Formula & System & Method & d(C–O) at the TS (bond formed) [Å] & d(H–O) at the TS (bond formed) [Å] & TS bond length of the C–H bond that is cleaved [Å] & Lower bound on the magnitude of the imaginary frequency at the transition state [cm^-1] \\
\hline
hydroxylated α-cristobalite SiO₂(101) with 4.9 single silanols per nm² & reaction O-W(NtBu)2(NMe2)* + O3 → O-W(NtBu)2(NMeCH2-OOOH)* (oxidant's insertion; following O-H* + W(NtBu)2(NMe2)2 → O-W(NtBu)2(NMe2)* + HNMe2; the grafted W is bonded to one O of the surface), in-plane supercell area 1.63 nm² & r²SCAN+rVV10 & 3.25 & 1.29 & 1.28 & 697 \\